Calculated properties

Q: What does r2SCAN+rVV10 give for tetragonal tantalum oxide phosphate?
A: The enthalpy of formation is -2.8 eV per atom.